With r2SCAN+rVV10 with HSE06 band edges, we obtain for Fm-3m NaCl(100) on I-42d ZnCN2(100), fit 2 a valence band lineup (NaCl measured from ZnCN2) of -1.22 eV and a conduction band lineup (NaCl measured from ZnCN2) of 0.547 eV.

Calculations on a MgO(100)/RuGa2(111) stack with r2SCAN+rVV10 with HSE06 band edges yield a valence band lineup (MgO measured from RuGa2) of -3.68 eV and a conduction band lineup (MgO measured from RuGa2) of 2.43 eV.

With r2SCAN+rVV10 with HSE06 band edges, we obtain for R-3 NaBiO3(0001) on R-3 La4Ti3O12(0001) a valence band lineup (NaBiO3 measured from La4Ti3O12) of -1.68 eV and a conduction band lineup (NaBiO3 measured from La4Ti3O12) of -3.54 eV.

Calculations on P63mc ZnO(10-10) on Pmn21 Cu2HgSiS4(110) with r2SCAN+rVV10 with HSE06 band edges yield a valence band lineup (ZnO measured from Cu2HgSiS4) of -1.36 eV and a conduction band lineup (ZnO measured from Cu2HgSiS4) of -0.482 eV.

Calculations on a B4C(010)/CuPN2(101) stack with r2SCAN+rVV10 with HSE06 band edges yield a valence band lineup (B4C measured from CuPN2) of -0.104 eV and a conduction band lineup (B4C measured from CuPN2) of 0.391 eV.

Calculations on a GaP(110)/Si3Ge(112) [diamond structure (110)] stack with r2SCAN+rVV10 with HSE06 band edges yield a valence band lineup (GaP measured from Si3Ge) of -0.635 eV and a conduction band lineup (GaP measured from Si3Ge) of 0.753 eV.

Calculations on a trigonal SiO2(10-10)/ZnPdF6(01-12) stack with r2SCAN+rVV10 with HSE06 band edges yield a valence band lineup (SiO2 measured from ZnPdF6) of 0.185 eV and a conduction band lineup (SiO2 measured from ZnPdF6) of 4.15 eV.

With r2SCAN+rVV10 with HSE06 band edges, we obtain for a PbZrO3(001)/SrN6(001) stack a valence band lineup (PbZrO3 measured from SrN6) of 0.782 eV and a conduction band lineup (PbZrO3 measured from SrN6) of -0.598 eV.